Computed values

With PBEsol on HSE06 geometries, we obtain for the zirconium–fluorine complex (Zr_Hf–F_O) in monoclinic HfO₂ in P2₁/c (charge 0, spin 1/2, on the O site with 3 Hf at a mean 2.08 Å, about C1 symmetry, nucleus: O with 3 Hf at 2.12 to 2.25 Å and 1 Zr at 2.24 Å, 2.24 Å from the atom with the most spin) a ¹⁷O isotropic hyperfine coupling constant of 1.90 MHz, a ¹⁷O dipolar hyperfine coupling T (A∥ = a_iso + 2T) of -5.55 MHz, a ¹⁷O CQ of -0.58 MHz and a Voronoi atomic spin population ρ of 0.067 electrons.